Computed values

gaseous BiI3 | PBE0-D3(BJ) | Bi-I bond distance, center to ligand 2.794 Å | intrinsic atomic orbital charge on the central Bi 0.67 e | Bader charge of the central Bi atom 1.04 e